{"formula": "O5Sc2Ti", "sg": "Cmcm", "case": "(110) surface plane", "xc": "G0W0@r²SCAN, with the vacuum from r²SCAN", "G0W0 ionization potential of the most stable surface [eV]": 7.72, "one-shot GW electron affinity at the most stable facet [eV]": 2.32}
{"formula": "PbZrO3", "sg": "Amm2", "xc": "DD-RSH-CAM with spin-orbit coupling", "computed bandgap energy [eV]": 4.0}
{"formula": "KCu2NbSe4", "sg": "Ama2", "case": "(010) surface", "xc": "HSE06, as a correction to r²SCAN+rVV10", "IP (HSE06) [eV]": 4.97, "E_vac − E_CBM (HSE06, most stable face) [eV]": 2.75}
{"formula": "K5CuO2S", "sg": "P4/mmm", "xc": "r²SCAN+rVV10", "computed bandgap energy [eV]": 1.5}
{"formula": "Ca2BN2F", "sg": "Pnma", "xc": "DFT-r2SCAN", "enthalpy of formation [eV per atom]": -2.1}
{"formula": "BaPd2S4", "sg": "P21/m", "xc": "DFT-r2SCAN", "atomic volume [A^3/atom]": 22}
{"formula": "ullmannite (nickel antimony sulfide)", "xc": "DFT-r2SCAN", "remark": "another defect is cheaper", "minimum anti-site pair energy [eV]": 3.66}
{"formula": "Al2CoMn", "sg": "I4/mmm", "xc": "DFT-PBEsol", "enthalpy of formation [eV per atom]": -0.3}
{"formula": "Mg6O8Ti", "sg": "Fm-3m", "xc": "r²SCAN+U", "enthalpy of formation [eV per atom]": -3.1}
{"formula": "Ge3Hf3Ni", "sg": "C2/m", "case": "(001) surface plane, slab: large", "xc": "the study of adsorption in HSE06 (starting from r²SCAN's structures)", "HSE06-calculated sulfur adsorption energy ΔE_S [eV]": -2.19}
{"formula": "As16Be7PtSn8", "sg": "I-4", "xc": "r²SCANh", "enthalpy of formation [eV per atom]": -0.2}
{"formula": "AlMn3", "sg": "I4/mmm", "case": "(112) surface plane", "xc": "RPBE", "N adsorption energy (RPBE) [eV]": -0.93}
{"formula": "inverse trirutile Cr2O6W", "sg": "P4_2/mnm", "case": "(110) surface plane", "xc": "HSE06, as a correction to r²SCAN", "E_vac − EC (HSE06) [eV]": 5.14, "IP (HSE06) [eV]": 7.96}
{"formula": "thortveitite-type scandium pyrogermanate", "xc": "DFT-HSE06", "computed smallest valence-to-conduction band separation at the same k-point [eV]": 6.37}
{"formula": "BSb3Zr5", "sg": "P6_3/mcm", "case": "(10-10) surface plane", "xc": "DFT-r2SCAN", "work function φ [eV]": 4.1}
{"formula": "HfSiW", "sg": "P-62m", "case": "(11-21) surface plane", "xc": "the study of adsorption in HSE06 (starting from r²SCAN's structures)", "remark": "on one of two sides that nearly tie", "HSE06-calculated hydrogen adsorption energy ΔE_H [eV]": -1.307}
{"formula": "Mo6Ni7", "sg": "R-3m", "xc": "DFT-r2SCAN", "enthalpy of formation [eV per atom]": 0.0}
{"formula": "Re2TaTi6", "sg": "I4/mmm", "xc": "DFT-r2SCAN", "computed bandgap energy [eV]": 0.0}
{"formula": "Mn7Os3", "sg": "P2_1", "xc": "DFT-r2SCAN", "total magnetic moment per atom [μB per atom]": 0.0}
{"formula": "AgRhTi4", "sg": "P4/mmm", "xc": "DFT-r2SCAN", "theoretical density [g/cc]": 6.85, "formation energy ΔEcp relative to the most competing phases [meV atom⁻¹]": 13, "atomization energy per atom [eV per atom]": 4.84, "density of states at the Fermi level [per eV per atom]": 0.54}
{"formula": "Sc3SbSe2", "sg": "P-3m1", "xc": "DFT-r2SCAN", "total magnetic moment per atom [μB per atom]": 0.0}
{"formula": "Mn3O6W", "sg": "R-3", "case": "element: W", "xc": "PBEsol+U+V (U and V by linear response)", "highest PBEsol+U+V on-site magnetic moment [μB]": 4.16}
{"formula": "CuSi2Tb", "sg": "Cmcm", "xc": "DFT-r2SCAN", "theoretical density [g/cc]": 6.87, "formation energy ΔEcp relative to the most competing phases [meV atom⁻¹]": 32, "density of states at the Fermi level [per eV per atom]": 0.19}
{"formula": "AuMg4O16Ti5", "sg": "P1", "xc": "DFT-r2SCAN", "enthalpy of formation [eV per atom]": -2.8}